compound; theory; remark; result
freestanding 1T-HfS2 monolayer with one Si adatom; rev-vdW-DF2; "depends on the cell's size; a carrier spreads over the cell; not checked against measurements"; formation energy when neutral (from diamond-structure Si) 1.90 eV
interstitial Mo inside the layer in free-standing monolayer 2H-WS2; DFT-HSE06; "the same atoms are lower as another defect; not checked against measurements"; neutral defect formation energy referenced to bcc Mo 5.31 eV